NbAlB4 in P6/mmm | DFT-r2SCAN | cell volume per atom: 8.8 Å³/atom